Crystal & Symmetry & Method & Heat of formation [eV atom⁻¹] \\
\hline
Bi$_4$P & I4/mmm & PBE+D3 & 0.26 \\